With r2SCAN+rVV10 shifted to the HSE06 gap, we obtain for triclinic CsAg5Cl8 (space group P-1) an absorption coefficient at 589 nm from direct transitions of 13 per μm.

Calculations on tetragonal MnCu5In2 (space group P4/mmm) with r2SCAN with spin–orbit coupling yield a magnetocrystalline anisotropy K of -0.071 MJ/m³ and an E_MCA of -0.051 meV per magnetic atom.

Calculations on monoclinic Ca8Au2Ga (space group Cm) with r²SCAN yield an Au-site Vzz of 7.03 ×10²¹ V/m², a quadrupole asymmetry parameter for gold of 0.24, a magnitude of e²qQ/h at the Au site of 92.9 MHz and a highest nuclear quadrupole resonance frequency of gold of 46.9 MHz.

Calculations on TaFeIrAl (space group F-43m) with r2SCAN with spin–orbit coupling yield an orbital contribution to the Fe magnetic moment with spins oriented along the c axis of 0.042 μ_B, an orbital contribution to the Ir magnetic moment with spins oriented along the c axis of 0.025 μ_B, a Fe orbital magnetic moment (spin quantization axis along a) of 0.033 μ_B and an Ir orbital magnetic moment (spin quantization axis along a) of 0.010 μ_B.

With r²SCAN, we obtain for alpha-GaPO4 (temperature: 600 K) a frequency at 50% cumulative lattice thermal conductivity for 100 nm grains of 62 cm^-1.

Calculations on monoclinic Cu2HgSiTeS3 (space group Cm) with r²SCAN yield a one-dimensional r.m.s. amplitude of vibration of silicon atoms at 298 K of 0.089 Å.

With r2SCAN+rVV10, we obtain for orthorhombic C18H10FeN6Ni (space group Pnnm) a ⟨q_Bader⟩(H) of 0.10 e.

Calculations on BaCo2Sn2O7 (space group C2/m) with r²SCAN yield an antiferromagnetic ordering temperature of 112 K, a T_ord (mean field) of 224 K, a magnon bandwidth W of 49 meV and a maximum spin-wave velocity of 17 km s⁻¹.

With r2SCAN with spin–orbit coupling, we obtain for trigonal AgMnSe2 (space group P-3m1) a local orbital moment on Mn with [0.02 0.01 1] as the spin quantisation axis of 0.019 μ_B, a local orbital moment on Se with [0.02 0.01 1] as the spin quantisation axis of 0.014 μ_B, a m_orb(Mn) for M ∥ b of 0.018 μ_B and a m_orb(Se) for M ∥ b of 0.016 μ_B.

Calculations on ZrRu (110) deposited on Pb2ZrTiO6 (100) [perovskite (110)] with r2SCAN+rVV10 yield a dipole-induced potential shift at the interface of 1.32 eV.

Calculations on tetragonal Ba2PdAu (space group P4/mmm) with r²SCAN yield an Au-site Vzz of -2.71 ×10²¹ V/m², a quadrupole asymmetry parameter for gold of 0.00, a magnitude of e²qQ/h at the Au site of 35.8 MHz and a highest nuclear quadrupole resonance frequency of gold of 17.9 MHz.

With r²SCAN, we obtain for monoclinic CoZr2S4 (space group Cm) an rms displacement of Co along the a axis at 298 K of 0.085 Å, an rms displacement of Co along the b axis at 298 K of 0.094 Å, a u_rms,∥c(Co, 298 K) of 0.085 Å, an rms displacement of Zr along the a axis at 298 K of 0.084 Å, an rms displacement of Zr along the b axis at 298 K of 0.076 Å and a u_rms,∥c(Zr, 298 K) of 0.075 Å.

With r²SCAN, we obtain for BaRhZn (space group P4/nmm) a formation enthalpy of -0.37 eV atom⁻¹.

With r2SCAN with HSE06 band edges, we obtain for a Mg antisite on the Ga site (Mg(Ga)) in inverse spinel MgGa2O4 (space group P4122) (4b (0.5 0.24 0), allowed μi giving the lowest defect E_form) a formation energy for EF in the middle of the band gap of 0.57 eV.

Calculations on hexagonal Zr6VSb2 (space group P-62m) with r2SCAN with spin–orbit coupling yield a m_orb(V) for M ∥ b of -0.033 μ_B.

With r²SCAN, we obtain for the 193Ir Mössbauer spectrum of orthorhombic Ir2TaSi (space group Cmcm) a quadrupole splitting ΔEQ of Ir of 1.54 mm/s, an Ir-site Vzz of 9.85 ×10²¹ V/m² and a quadrupole asymmetry parameter for iridium of 0.28.

With r²SCAN, we obtain for hexagonal SrPt3Ge2 (space group P63/mmc) a T_vis of a 10 nm film of 35 %.

Calculations on HgSnCl2 (space group R-3m) with r2SCAN+rVV10 yield a Hg-site Vzz of 0.46 ×10²¹ V/m², a quadrupole asymmetry parameter for mercury of 0.00, a magnitude of e²qQ/h at the Hg site of 4.29 MHz and a highest nuclear quadrupole resonance frequency of mercury of 2.14 MHz.

With r2SCAN with HSE06 band edges, we obtain for interstitial Ru in HfO2 (space group Pca21) (remark: further charges may be stable) a triple donor level (3+/2+) above Ev of 1.76 eV, a triple donor level (3+/2+) below Ec of 4.32 eV, a double donor level (2+/+) above Ev of 3.49 eV and a double donor level (2+/+) below Ec of 2.59 eV.

With HSE, we obtain for an Y substitutional on Ge neighboring an Y substitutional on Ge (Y(Ge)–Y(Ge)) in alpha-quartz GeO2 a net spin magnetic moment ms at defect charge 0 of 0 μ_B.

Calculations on tetragonal La5Ga2Te (space group I4/mcm) with r²SCAN yield a universal anisotropy index (5G_V/GR + KV/KR − 6) of 0.46.

With r2SCAN+rVV10, we obtain for rhombohedral Ba2Rh2Zn (space group R-3m) a D(EF) of 0.60 per eV per atom and an unrenormalised electronic heat capacity coefficient of 7.15 mJ/(mol K²).

Calculations on the 197Au Mössbauer spectrum of rhombohedral YAuAl4Ge2 (space group R-3m) with r²SCAN yield a quadrupole splitting ΔEQ of Au of 0.82 mm/s, an Au-site Vzz of 7.72 ×10²¹ V/m² and a quadrupole asymmetry parameter for gold of 0.00.

Calculations on the ErSb/AlGaN2 (0001) interface with r²SCAN yield an interfacial energy of 0.78 J/m2.